Simulation summary

Compound; Symmetry; Theory; Result
MnNiPtCu; F-43m; r2SCAN; "DOS(EF) (with SOC) 0.41 per eV per atom; cohesive energy per atom with spin-orbit coupling (SOC) 4.47 eV/atom"
TaGeSi; P4/nmm; r2SCAN; DOS(EF) (with SOC) 0.41 per eV per atom